Computed values

When Pb2Sn2SeTe3 [Cmmm] is calculated with vdW-DF2, the theoretical bandgap energy is 0.00 eV.

We ran HSE03 on Ga2Al3P5 [C2] and found that its theoretical bandgap energy is 2.11 eV.

We ran HISS on B4PAsSb2 (11-20) [R3m] (film thickness 3.5 Å) and found that its theoretical bandgap energy is 2.32 eV.

We ran DFT (r2SCAN) on the (010) surface of HfZrVN3 [Imm2] (4.4 Å film) and found that its theoretical bandgap energy is 0.00 eV.

When HfNbPt14 [Cmmm] is calculated with vdW-DF2, the theoretical bandgap energy is 0.00 eV.

When Zr4CoAg (101) [P4/mcc] (film thickness 4.1 Å) is calculated with hybrid DFT (HSE06), the theoretical bandgap energy is 0.00 eV.

When BaZnSn2 (001) [Cmcm] (film thickness 7.1 Å) is calculated with HSE12s, the theoretical bandgap energy is 0.00 eV.

When the (100) surface of Ni6SbTe2 [I4mm] (7.5 Å film) is calculated with DFT-PBEsol, the theoretical bandgap energy is 0.00 eV.